Calculated properties

With r2SCAN meta-GGA, we obtain for Co6ZnGaGe4 (space group P6/mmm) (remark: doubtful) a volume of 14 Å³/atom.
Calculations on La2CaTe3 (space group P-3m1, No. 164) with DFT (PBEsol) yield a formation energy of -1.6 eV/atom.
Calculations on MoW4Ta (space group P-3m1, No. 164) with LAK yield a volume of 17 Å³/atom.
With PBEsol+U, we obtain for NiP2O6 (space group C2/m, No. 12) a largest spin moment on one atom of 1.823 μB.
With optPBE-vdW, we obtain for Ti3Y (space group P6_3/mmc, No. 194) a volume of 21 Å³/atom.
With r2SCAN+D3(BJ), we obtain for Bi2Au2O2SSe (space group P4mm, No. 99) (at the lattice parameters of Ag2Bi2O2SSe) (remark: without LO-TO splitting) a highest zone-center phonon of 419 cm-1.
With r2SCAN meta-GGA, we obtain for Na2Pt3Se4 (space group Fmmm) a calculated band gap of 0.2 eV.
With r2SCAN meta-GGA, we obtain for Sc5GdTeO12 (space group P1, No. 1) a magnetic moment of 0.4 μB/atom.